{"compound": "rhombohedral MnN2Si", "space_group": "R-3m", "method": "SevenNet-l3i5 (machine-learned potential)", "remark": "not the ground state; doubtful: it relaxed to a cell whose proportions differ from the given one's by over 8%", "bulk modulus B_0 [GPa]": 152}
{"compound": "triclinic C4F4S3", "space_group": "P-1", "method": "HSE06+D3(BJ)", "bulk modulus B_0 [GPa]": 7}
{"compound": "NdBiO2Te", "space_group": "P21/m", "method": "MACE-MPA-0 (machine-learned potential)", "bulk modulus B_0 [GPa]": 65}
{"compound": "orthorhombic Co3Mn2Ni2Pt", "space_group": "Pmm2", "method": "r2SCAN meta-GGA", "bulk modulus B_0 [GPa]": 184}